DFT results

With r²SCAN, we obtain for Ag3Zn2Al (space group P4/mmm, No. 123) a states at the Fermi level of 0.20 per eV per atom.

Calculations on Sr2PdPt2 (space group C2/c) with r²SCAN yield a states at the Fermi level of 0.34 per eV per atom.

Calculations on La3Co4Si4 (space group Immm, No. 71) with r²SCAN yield a states at the Fermi level of 0.70 per eV per atom.

With r²SCAN, we obtain for CaLa3Ni8 (space group R3m, No. 160) a states at the Fermi level of 0.59 per eV per atom.

With r²SCAN, we obtain for CrPd2Cu2 (space group C2/m, No. 12) a states at the Fermi level of 0.41 per eV per atom.

Calculations on CaFe2Ge3 (space group Cmcm) with r²SCAN yield a states at the Fermi level of 0.17 per eV per atom.

Calculations on Eu3Cu2Zn2P4 (space group P-3m1, No. 164) with r²SCAN yield a states at the Fermi level of 0.26 per eV per atom.

With r²SCAN, we obtain for La3Ir3Sb4 (space group I-43d, No. 220) a states at the Fermi level of 0.70 per eV per atom.

Calculations on U2W3Si4 (space group P2_1/c, No. 14) with r²SCAN yield a states at the Fermi level of 0.67 per eV per atom.

Calculations on YAlC (space group Cmcm, No. 63) with r2SCAN+rVV10 yield a states at the Fermi level of 0.12 per eV per atom.

With r²SCAN, we obtain for Co2PtSe4 (space group Fd-3m, No. 227) a states at the Fermi level of 0.43 per eV per atom.

Calculations on Y2AgGa (space group Amm2) with r²SCAN yield a states at the Fermi level of 0.67 per eV per atom.

With r²SCAN, we obtain for ScZr2Al (space group P4/mmm, No. 123) a states at the Fermi level of 1.01 per eV per atom.

Calculations on Y2PdSn2 (space group C2/m) with r²SCAN yield a states at the Fermi level of 0.55 per eV per atom.

Calculations on HfSnSb (space group P4/nmm) with r²SCAN yield a states at the Fermi level of 0.39 per eV per atom.

Calculations on Ca3MnGa3Ge2 (space group P-62m, No. 189) with r²SCAN yield a states at the Fermi level of 0.32 per eV per atom.

With r²SCAN, we obtain for Ba2IrPtZn6 (space group Fm-3m, No. 225) a states at the Fermi level of 0.21 per eV per atom.

Calculations on Eu2ZnVO2S2 (space group P3m1, No. 156) with r²SCAN yield a states at the Fermi level of 0.33 per eV per atom.

Calculations on Fe3Pt4Ga (space group Pmmm, No. 47) with r²SCAN yield a states at the Fermi level of 0.46 per eV per atom.

Calculations on CaLaSeS (space group R3m, No. 160) with r2SCAN+rVV10 yield a states at the Fermi level of 0.41 per eV per atom.

Calculations on SrCaPdCu (space group Amm2, No. 38) with r²SCAN yield a states at the Fermi level of 0.43 per eV per atom.

With r²SCAN, we obtain for Ce6Pd6P17 (space group I-43m) a states at the Fermi level of 0.25 per eV per atom.

Calculations on Ba2Pd2In (space group C2/c, No. 15) with r²SCAN yield a states at the Fermi level of 0.31 per eV per atom.

Calculations on Sb3Se4 (space group C2/m, No. 12) with r2SCAN+rVV10 yield a states at the Fermi level of 0.19 per eV per atom.

With r²SCAN, we obtain for MgAg4Bi (space group F-43m, No. 216) a states at the Fermi level of 0.40 per eV per atom.

With r²SCAN, we obtain for Ca4Ag2Ge (space group R-3m, No. 166) a states at the Fermi level of 0.29 per eV per atom.

Calculations on Cr5N6 (space group P6_3/mcm, No. 193) with r²SCAN yield a states at the Fermi level of 0.010 per eV per atom.

Calculations on SrAu2Si2 (space group I4/mmm, No. 139) with r²SCAN yield a states at the Fermi level of 0.30 per eV per atom.

Calculations on La2Ni7 (space group R-3m) with r²SCAN yield a states at the Fermi level of 0.66 per eV per atom.

With r²SCAN, we obtain for Ag7In4Ga (space group C2/m, No. 12) a states at the Fermi level of 0.24 per eV per atom.

With r2SCAN+U, we obtain for Ag3MnF8 (space group C222, No. 21) a states at the Fermi level of 0.48 per eV per atom.

Calculations on CaScPt2Ga (space group I-4m2, No. 119) with r²SCAN yield a states at the Fermi level of 0.48 per eV per atom.